First-principles data

Within HSE, interstitial Ni in α-Al2O3 in R-3c (charge +3, spin 1/2, about Ci symmetry, nucleus: O with 4 Al at 1.89 to 2.09 Å and 1 Ni at 1.98 Å, 1.98 Å from the atom with the most spin, mean of 2 alike) is found to have a principal ¹⁷O hyperfine value (smallest in size) of -29.2 MHz, a principal ¹⁷O hyperfine value (middle in size) of -29.4 MHz, a principal ¹⁷O hyperfine value (largest in size) of -89.6 MHz and a core-polarization part of the isotropic ¹⁷O hyperfine coupling of 15.8 MHz.

the gas-phase reaction SiCl2I2 + HI → SiClI3 + HCl was studied in ωB97M-V//ωB97X-D3(BJ) (remark: this method missed its lab check on activation energies), where its activation enthalpy at 298 K (from separated reactants, singlet path) equals 176.1 kJ/mol.

The band of the Si-O stretch of OH bonded to Si (the higher in wavenumber of 2 such; one mode per cell) at the reacting site after the step Mg-O-H* + Hf(NMe2)4 → Mg-O-Hf(NMe2)3* + HNMe2 (earlier: MgCp2 binds at O-H and loses Cp as CpH, then H2O replaces the grafted group's Cp with OH, releasing CpH) on (101)-oriented alpha-cristobalite SiO2 with 4.9 Q3 Si-OH surface sites per nm² (1.6 nm² surface cell) was studied in GGA-PBEsol (remark: not checked against measurements; the product may have lower forms), where its infrared intensity (per cell, field normal to the surface) equals 49 km/mol.

The ligand transfer F* + TiBr4 → Br* + TiFBr3, which hands Br to a top Li atom (originally bonded to 5 F) on LiF(100) slab (1.18 nm² supercell) was studied in HSE06-D3(BJ)//r2SCAN+rVV10 (remark: r2SCAN+rVV10 missed its lab check on barriers; a lower path may exist; the products lie above the transition state; the saddle covers only part of the step), where its activation barrier (from the start of the path) equals 0.12 eV, its transition-state energy (relative to the separated reactants) equals -0.72 eV and its overall barrier (largest rise from any state to a later one, desorption included) equals 0.90 eV.

Within PBEsol on r2SCAN geometries, Os diffusing by the vacancy mechanism in cubic titanium nitride in #225 (occupying the N lattice site, associated with a missing N atom) (remark: not checked against measurements) is found to have a solute-vacancy binding energy (positive if they attract) of 0.13 eV.

Within HSE06 ΔSCF on r2SCAN+rVV10 geometries, a Si atom (in C2H6ClSi; bonded to 2 C and Cl, and to O of the surface) of reacted SiMe2Cl2 (split into C2H6ClSi (on Hf and O) and Cl (on Hf)) on bare monoclinic HfO2(-111) (coverage 0.76 per nm²) (remark: not checked against measurements; other products may be lower) is found to have a core-level Si 2p3/2 binding-energy shift (relative to Si bonded to 2 C and 2 Cl in gaseous SiMe2Cl2) of -0.82 eV.

The reaction CH3* + H* → CH4(g) (recombinative desorption) at two bonded surface atoms (Ga-CH3 and N-H) on otherwise clean GaN(10-10) slab with a single In atom in the nearest like top site that has no bond to the site (1.32 nm² supercell) was studied in r2SCAN+rVV10 (remark: not checked against measurements), where its reaction energy (to the separated products) equals 1.65 eV, its reaction energy (to the adsorbed products, before desorption) equals 1.38 eV and its desorption energy of the gaseous product equals 0.26 eV.

An In atom (bonded to 6 O; 3.57 Å from the defect) at an O vacancy holding two H (charge 0; as two H on metals; the missing O was bonded to 3 In and 1 Ga; nearest metals Ga at 1.9 Å, In at 2.3 Å, In at 2.4 Å, In at 2.8 Å and Zn at 3.3 Å) in amorphous InGaZnO4 of low density (5.53 g/cm³) was studied in r²SCAN (remark: such values missed their lab check, which had only other elements; a learned potential made the glass; includes a lasting rearrangement of the glass), where its quadrupole coupling C_Q of ¹¹⁵In equals 98 MHz and its field-gradient asymmetry η equals 0.79.

Interstitial silver atom at a 90° Shockley partial dislocation in cubic germanium in #227 (Burgers vector 1/6⟨112⟩, line along ⟨110⟩, glide plane (111), core structure: glide set, with the double-period reconstruction, one defect per 16.1 Å of line) was studied in HSE06 on r2SCAN geometries (remark: the same calculation in r2SCAN missed its lab check in Si; an electronic state is unsure), where its binding energy to the dislocation (positive if they attract, charge +1) equals 0.91 eV.

The etch step *Ga + *NH + HF(g) + NH3(g) → *Ga-F + *NH-H + NH3(g) (HF splitting its H-F bond over Ga and NH, with NH3 as the proton's relay) on (10-10) face of GaN with one F adsorbed on each topmost Ga site and one H on each topmost N site (cell area 0.99 nm²) was studied in transition-state theory on rev-vdW-DF2//r2SCAN+rVV10 (remark: not checked against measurements; a barrierless path may exist; a higher saddle may lie on the way; the products lie above the transition state; the saddle covers only a later part of the step), where its log10 of the rate constant of crossing the barrier in s⁻¹ (from the start of the path, 25 °C) equals -11.0, its log10 of the rate constant of crossing the barrier in s⁻¹ (from the start of the path, 250 °C) equals -0.9 and its log10 of the rate constant of crossing the barrier in s⁻¹ (from the start of the path, 600 °C) equals 4.5.

Within RPBE//r2SCAN+rVV10, the reaction ZrBr4* → Zr vacancy + ZrBr4(g) at a top Zr atom (originally bonded to 6 F) on ZrF4 in amorphous form (1.39 nm² supercell) (remark: not checked against measurements; a state may be metastable; one site of one small amorphous model) is found to have a desorption energy of the etch product of -1.49 eV.

Within optB88-vdW//rev-vdW-DF2, the reaction Ti(CH3)Cl3(g) + 7/2 SiH3CH3(g) → TiSi2(s) + 3/2 SiCl2(g) + 3 H2(g) + 9/2 CH4(g) (remark: this method missed its lab check, putting depositions too far uphill) is found to have an electronic reaction energy of 0.26 eV, a reaction free energy with each gas at 1 bar (200 °C) of -1.91 eV, a reaction free energy with each gas at 1 bar (300 °C) of -2.37 eV and a reaction free energy with each gas at 1 bar (400 °C) of -2.83 eV.

Ca_{Al}–Ge_{Al} in wurtzite aluminum nitride (charge +1, spin 1/2, about C1 symmetry, nucleus: Al with 4 N at 1.86 to 1.90 Å, 1.9 Å from the atom with the most spin, the higher in isotropic coupling's size of 2 such) was studied in HSE, where its quadrupole coupling eQVzz/h of ²⁷Al equals 6.39 MHz, its field-gradient asymmetry η equals 0.60, its net spin on the atom (in its Voronoi cell) equals -0.004 electrons, its net s spin on the atom (in its PAW sphere) equals -0.003 electrons, its net p spin on the atom (in its PAW sphere) equals -0.006 electrons and its net d spin on the atom (in its PAW sphere) equals 0.003 electrons.

The point defect Mn_{In} in cubic ordered In0.25Al0.75P in #215 (ordered alloy) was studied in HSE (remark: this method missed its lab check on levels), where its emission width at 300 K (electron capture at charge 0) equals 0.29 eV.

Si2H6 adsorbed on Ru(0001) precovered with 1.3 hfac per nm² (1.59 nm² cell, hfac: hexafluoroacetylacetonate) was studied in optB88-vdW//rev-vdW-DF2 (remark: the same calculation in rev-vdW-DF2 missed its lab check on clean surfaces; an adsorbed state may be short-lived; only a state on top of the layer, and a chemisorbed one may have been missed; it may split as it lands), where its adsorption energy (negative if bound) equals -0.43 eV.

Within optB86b-vdW on r2SCAN geometries, Os on Ni's site in NiSi2 in Fm-3m (remark: not checked against measurements) is found to have a solution energy (against bulk Os and bulk Ni) of -0.02 eV.